Simulation summary

We ran ωB97M-V without VV10//ωB97X-D3(BJ) on gaseous NbCl5(C2H4) (name: pentachloro(ethylene)niobium) (remark: not checked against measurements) and found that its electronic contribution to the mean static polarizability is 21.8 Å^3.